Calculated properties

When a bilayer of PtSSe (Se-Pt-S from the bottom) on ZrS2 sliding from AbC AcB to AbC BaC stacking (sites lettered from the bottom, anions in capitals, strained to a common lattice) is calculated with DFT (LDA) (remark: not checked against measurements; the LDA lacks long-range dispersion), the interlayer binding energy in AbC AcB stacking is 13.13 meV/Å².